Computed values

Task: estimate the r²SCAN result for the (001) facet of perovskite NdNiO3 (#62).
Answer: electron work function 5.7 eV